With r2SCAN on HSE06 geometries, we obtain for fluorine substituting for oxygen paired with the oxygen vacancy in A-La2O3 (charge -1, spin 1, on the O site with 6 La at a mean 2.73 Å and the O site with 4 La at a mean 2.39 Å, about Cs symmetry, nucleus: La with 6 O at 2.41 to 3.04 Å, with the most spin) (remark: hardly checked against measurements for such a metal; the orbital term is left out, and may be large; the isotropic part lacks core polarization) an A_iso(¹³⁹La) of 210 MHz and a b(¹³⁹La) (A∥ = a_iso + 2b) of 8.62 MHz.